Compound & System & Theory & Remark & Transition level above valence band of amorphous Al2O3 (-1/-2) [eV] \\
\hline
oxygen vacancy near the a-Al2O3/a-SiO2 interface & 0.5 Å into the a-SiO2 from interface 1 & HSE06 hybrid DFT & one site in one model; a metastable level; the defect moves or rebonds away from this site; this method missed its lab check & 4.18 \\